Computed values

## single oxygen vacancy near the interface between (100)-oriented orthorhombic Hf0.5Zr0.5O2 and the amorphous SiO2 beneath it, 0.6 Å into the amorphous SiO2 from interface 1
HISS results
remark: one site in one model; shallow levels aren't counted; includes a wider rearrangement of the stack
lowest-formation-energy charge state at the VBM of orthorhombic Hf0.5Zr0.5O2: 2 e
lowest-energy charge state with the Fermi level at the conduction-band minimum of orthorhombic Hf0.5Zr0.5O2: 0.00 e